We ran MACE-MPA-0+D3(BJ) (machine-learned potential) on orthorhombic SrSnO3 [Pnma] and found that its formation energy per atom is -2.5 eV/atom.
As measured, Al (Fm-3m) has a mean surface energy of 1.14 J/m² (in ultra high vacuum or helium). We ran MS2 on the (001) surface of Al [Fm-3m] (6.0 Å film) (remark: doubtful: it includes the strain energy of another functional's geometry) and found that its surface formation energy is 1.1 J/m².
We ran r2SCAN on the (001) surface of InGaAlN3 [P21] (4.9 Å film) and found that its EA is 4.4 eV.
Measurements on ZrSiO4 (zircon, I41/amd) find a static permittivity of 12 (ceramic, approximate value). When trigonal zirconium silicate (ZrSiO<sub>4</sub>) [P321, #150] is calculated with PBE, the low-frequency dielectric constant is 5.
We ran PBE on the point defect Zn<sub>Ga</sub> in tetragonal CaGaN [P4/nmm, #129] (Zn doping level: 12.5%) and found that its DOS near E<sub>F</sub> (about ±0.4 eV) is 0.147 states/eV per atom.
We ran PBEsol on a tetragonal IrRh<sub>2</sub>Sn(100) slab [I4/mmm, #139] (thickness t = 4.0 Å) and found that its surface formation energy is 1.9 J/m².
When rhombohedral ordered Sr<sub>0.5</sub>Ca<sub>0.5</sub>Cl<sub>2</sub> [R-3m, #166] is calculated with MACE-MPA-0 (machine-learned potential), the bulk modulus K is 39 GPa.
We ran PBEsol on the point defect Zn<sub>Bi</sub> in a sheet of bismuth telluride (Bi<sub>2</sub>Te<sub>3</sub>) (Zn doping level: 7.14%) and found that its work function Φ is 5.4 eV.